{"compound": "low-density a-InGaZnO4 containing one V_O, ρ = 5.53 g cm⁻³", "system": "mean across samples", "method": "DFT (r2SCAN)", "remark": "a learned potential made the glass; not checked against measurements; the RPA puts such levels lower in energy", "(+2/0) charge transition level below the conduction band minimum, between the most stable site of each charge state [eV]": -0.21}
{"compound": "Al(dmap) adsorbed on Al-terminated θ-CuAl2(001) precovered with 10.9 O per nm²", "system": "1.46 nm² cell, dmap: 1-dimethylamino-2-propoxide", "method": "rev-vdW-DF2", "remark": "the surface itself rearranges; the layer rearranges into a lower form than its reference; the layer has a lower arrangement that the search missed; may include a further rebuilding of the surface", "length of the longest C-N bond within the adsorbed species [Å]": 1.50}
{"compound": "gallium nitride (GaN)", "system": "Si(N) center, charge 0, spin 1/2, about C1 symmetry, nucleus: Ga with 4 N at 1.93 to 1.95 Å, 4.94 Å from the atom with the most spin", "method": "PBEsol on HSE06 geometries", "⁶⁹Ga nuclear quadrupole coupling eQV_zz/h [MHz]": -3.57, "Voronoi spin population of the atom [electrons]": 0.006}
{"compound": "technetium–bismuth neutral-atom pair in isolation", "system": "best candidate found for the electronic ground state", "method": "scalar-relativistic r2SCAN", "HOMO level at 1.5 Å separation [eV]": -4.21, "HOMO level at 1.6 Å separation [eV]": -4.06, "HOMO level at 1.8 Å separation [eV]": -4.06, "HOMO level at 2 Å separation [eV]": -3.98, "HOMO level at 2.2 Å separation [eV]": -3.95, "HOMO level at 2.4 Å separation [eV]": -4.01}
{"compound": "boron nitride (BN)", "space_group": "F-43m", "system": "P(N) center", "method": "DFT (r2SCAN)", "number of unpaired spins in charge state +1": 1, "number of unpaired spins in charge state 0": 0.0, "P local moment for q = +1 (PAW sphere) [Bohr magnetons]": 0.16}
{"compound": "the reaction SiHCH3* → SiCH3* + H* on Si-terminated IrSi(011) (axes b < a < c)", "method": "rev-vdW-DF2", "remark": "the saddle has no imaginary mode on a rigid slab", "stretched Si-H bond length in the TS geometry (bond breaking) [Å]": 1.73, "transition-state net Bader charge of the adsorbate [e]": 0.80, "E_ZPE(TS) − E_ZPE(IS) [eV]": -0.04}
{"compound": "clean W(110)", "system": "F atom (in F5Mo; bonded to Mo, and to W of the surface; one of 4 alike) of the adsorbed product of the step MoF6 → MoF5* + F*, surface coverage 0.88 nm⁻²", "method": "RPBE ΔSCF on r2SCAN+rVV10 geometries", "remark": "its lab check passed, but had no case like this; the product may have lower forms", "BE(F 1s) relative to the Fermi edge with single-line experimental calibration [eV]": 684.03}
{"compound": "formation of the NH2⁺ fragment ion via e⁻ + Mg(NH2) → Mg + NH2⁺ + 2e⁻ in the gas phase", "method": "ωB97M-V//ωB97X-D3(BJ)", "remark": "not checked against measurements", "0 K thermochemical threshold energy [eV]": 12.84}
{"compound": "rutile cell of 8 TiO2 formula units with 2 Ti replaced with Al and 1 O atom removed", "system": "film orientation: (100), biaxial strain: -2%, space group: P1, configuration: lowest in energy found", "method": "r2SCAN+rVV10", "remark": "not checked against measurements", "VBM O fraction": 0.97, "Ti character of the CBM": 0.88, "O character of the CBM": 0.10}
{"compound": "gas-phase EI fragmentation PtCl2(CO)2 + e⁻ → [PtCl(CO)2]⁺ + Cl + 2e⁻", "method": "B2GP-PLYP-D3(BJ)//ωB97X-D3(BJ)", "remark": "not checked against measurements", "0 K thermochemical threshold energy [eV]": 11.79}
{"compound": "the gas-phase dissociative ionization e⁻ + W(N2) → W⁺ + N2 + 2 e⁻", "method": "CCSD(T)//ωB97X-D3(BJ)", "remark": "not checked against measurements; a ground state's spin is unsure", "0 K thermochemical threshold energy [eV]": 8.18}
{"compound": "adsorbed atomic H on Si-terminated CoSi2(111) precovered with CH2CHCH2 at 6.3 × 10¹⁴ cm⁻²", "system": "supercell area of 1.12 nm²", "method": "RPBE//rev-vdW-DF2", "remark": "the same calculation in rev-vdW-DF2 missed its lab check on clean surfaces; the surface itself rearranges; the search may have missed a lower arrangement of the layer", "H2(g)-referenced formation energy [eV]": 0.03, "E_ads − E_ads(clean surface), positive if weaker [eV]": 0.29}